crystal	space group	system	method	remark	surface energy σ [J/m2]
orthorhombic BaSr2Ga2Si2(100) slab	Immm, orthorhombic	10.4 Å film	r²SCAN+SOC	doubtful: it includes the strain energy of another functional's geometry	0.88